Computed values

Co substituting for Si at the coincidence interface of B20 CoSi(001) with Ti-terminated TiN(111) (one antisite atom per 1.15 nm², matched at 6:15 surface cells, rotated by 0°, TiN strained by 1.5% and -2.4%) was studied in r2SCAN (remark: not checked against measurements; an idealized interface, with no sites tried inside the TiN; the host has moments that may be an artifact; the interface was relaxed in a higher electronic state; the conductor would break within itself first), where its free-surface segregation energy from a substitutional site in bulk CoSi (negative if bound) (antisite atom on the TiN fracture surface) equals 1.11 eV.